Formula & Space group & Theory & Result & measured \\
\hline
chalcopyrite AgInTe₂ & - & DFT (r2SCAN) & calculated density 5.82 g/cm³; decomposition energy (negative if stable) -43 meV/atom; cohesive energy 2.83 eV/atom & density 6.12 g/cm³ (chalcopyrite, X-ray), cohesive energy 2.68 eV per atom (mass spectrometry) \\
Tl₂VO₃ & P2₁/m & r2SCAN+U & calculated density 7.21 g/cm³; decomposition energy (negative if stable) 46 meV/atom & - \\
ScS & P6₃/mmc & r2SCAN+rVV10 & calculated density 3.58 g/cm³; decomposition energy (negative if stable) 63 meV/atom; cohesive energy 5.75 eV/atom; Fermi-level density of states 0.54 per eV per atom & ScS (Fm-3m): density 3.66 g/cm³ (x-ray) \\
AlTiSbO6 & P42nm & DFT (r2SCAN) & calculated density 5.25 g/cm³; decomposition energy (negative if stable) 11 meV/atom; cohesive energy 5.74 eV/atom & - \\